Calculated properties

r2SCAN+D3(BJ)-ATM run on luzonite Cu₃AsS₄, Sn replacing S, 1 in every 16 substituted (remark: doubtful: it includes the strain energy of another functional's geometry) finished: energy of substitution = 1.60 eV
PBEsol run on Pd2Al (Pnma), Si substituting for Al, 1 in 8 finished: energy of substitution = 0.33 eV
PET-MAD-S 1.6 (machine-learned potential) run on Ac₂PH₂Br (P3̄m1, trigonal), Te replacing Br, 1 in every 4 substituted finished: energy of substitution = 0.89 eV
PET-MAD-S 1.6 (machine-learned potential) run on MgCd3Hg2Te6 (C2), Al substituting for Hg (site 2 of 2), 1 in 6 finished: energy of substitution = -0.67 eV
r2SCAN+rVV10 run on V5CAs3 (P63/mcm), Mo substituting for V (8-fold site), 1 in 20 (remark: doubtful: it includes the strain energy of another functional's geometry) finished: energy of substitution = 1.07 eV
AM05 run on RhZnSn (F4̄3m, cubic), Ni replacing Zn, 1 in every 8 substituted (remark: doubtful: it includes the strain energy of another functional's geometry) finished: energy of substitution = 0.73 eV
MACE-MPA-0 (machine-learned potential) run on Co₂ZnGe (P4/mmm, tetragonal), Pd replacing Co, 1 in every 16 substituted finished: energy of substitution = -0.21 eV
r2SCAN run on Hf₂PdSb₃ (P4̄m2, tetragonal), Pt replacing Pd, 1 in every 4 substituted finished: energy of substitution = -0.25 eV
LDA run on Mg₅Si₃ (Fmmm, orthorhombic), Al replacing Si (5-fold site), 1 in every 12 substituted finished: energy of substitution = 0.69 eV
r2SCAN run on ordered PbS₀.₅Te₀.₅ (Pmc2₁, orthorhombic), Ga replacing Pb (6-fold site), 1 in every 16 substituted finished: energy of substitution = 0.76 eV
r2SCAN run on Co₃Ni₅Ge₈ (Pm, monoclinic), Sb replacing Ge (site 2 of 8), 1 in every 16 substituted finished: energy of substitution = 0.38 eV
HSE06 run on Co₂AuCu₃Sn₆ (P312, trigonal), Ni replacing Co (next to 2 Cu and 6 Sn), 1 in every 6 substituted (remark: doubtful: it includes the strain energy of another functional's geometry) finished: energy of substitution = -0.98 eV
PBEsol run on Ag2ZnSnS4 (I-42m), Mn substituting for Ag, 1 in 8 finished: energy of substitution = -0.09 eV
r2SCAN run on YCuIn (P31m, trigonal), Zn replacing Cu (next to 3 In and 6 Y), 1 in every 9 substituted finished: energy of substitution = -0.15 eV
AM05 run on Hg₄S₂SeTe (Pmm2, orthorhombic), I replacing Se, 1 in every 4 substituted (remark: doubtful: it includes the strain energy of another functional's geometry) finished: energy of substitution = 0.17 eV
PBEsol run on KBa₂BiO (P2/m, monoclinic), Cl replacing O, 1 in every 6 substituted finished: energy of substitution = 1.42 eV
MACE-MPA-0 (machine-learned potential) run on La2Cu2O5 (Pbam), As substituting for Cu, 1 in 8 finished: energy of substitution = -0.68 eV
r2SCAN run on Sr₃CoPtO₆ (R3̄c, rhombohedral), Al replacing Pt, 1 in every 4 substituted (remark: doubtful: the run may have ended in a false, metastable or unconverged electronic or spin state) finished: energy of substitution = -6.50 eV
PBEsol run on cubic perovskite BaFeO₃, Cl replacing O, 1 in every 24 substituted (remark: doubtful) finished: energy of substitution = 1.79 eV
MACE-MPA-0 (machine-learned potential) run on Mg₃Y₂Cu (R3̄m, rhombohedral), Fe replacing Cu, 1 in every 4 substituted finished: energy of substitution = 1.18 eV
MACE-MPA-0 (machine-learned potential) run on Rb₄CdP₂ (R3̄m, rhombohedral), Si replacing P, 1 in every 8 substituted finished: energy of substitution = 1.67 eV
r2SCAN run on Au₅InGe (P4/mmm, tetragonal), Zn replacing In, 1 in every 4 substituted finished: energy of substitution = 0.11 eV
LAK run on InGa3Te3Se (P3m1), Hg substituting for Ga (site 1 of 3), 1 in 12 (remark: doubtful: it includes the strain energy of another functional's geometry) finished: energy of substitution = 1.65 eV
r2SCAN run on ScGaAl4N6 (P3m1), P substituting for N (site 2 of 6), 1 in 24 finished: energy of substitution = 4.30 eV
rVV10 run on ScCuHfS₄ (Imma, orthorhombic), As replacing S (next to 1 Cu, 1 Hf and 2 Sc), 1 in every 16 substituted (remark: doubtful: it includes the strain energy of another functional's geometry) finished: energy of substitution = 2.80 eV
HSE06 run on Mg₅Sb (Cmmm, orthorhombic), Mn replacing Mg (site 2 of 3), 1 in every 30 substituted (remark: doubtful: it includes the strain energy of another functional's geometry) finished: energy of substitution = 0.23 eV
LDA run on ordered VCl₁.₅Br₁.₅ (P6̄2m, hexagonal), Cd replacing vanadium, 1 in every 6 substituted (remark: doubtful: it includes the strain energy of another functional's geometry) finished: energy of substitution = 1.39 eV
r2SCAN run on inverse perovskite Ca₃TlN, Na replacing Ca, 1 in every 24 substituted finished: energy of substitution = 1.41 eV
r2SCAN+rVV10 run on WAlO₄ (C2/m, monoclinic), Pb replacing Al, 1 in every 6 substituted finished: energy of substitution = 7.79 eV
r2SCAN+D3(BJ) run on Hf4ZnGeC2 (P-6m2), Ti substituting for Hf (site 2 of 2), 1 in 16 finished: energy of substitution = 0.09 eV
HSE06 run on Ru2Si (Pnma), Fe substituting for Si, 1 in 8 finished: energy of substitution = 3.72 eV
r2SCAN+rVV10 run on AgAl₅ (P3̄m1, trigonal), Ni replacing Al (site 1 of 3), 1 in every 20 substituted finished: energy of substitution = -0.77 eV